First-principles data

Q: What does r2SCAN meta-GGA give for orthorhombic ordered SrLaNa₀.₅Li₀.₅SSe₂ (Amm2) (remark: doubtful: the cell and its end members may not have kept one structure)?
A: The ΔE_mix vs. Cmcm SrLaNaSSe₂ and Cmcm SrLaLiSSe₂ is 1.137 meV atom⁻¹.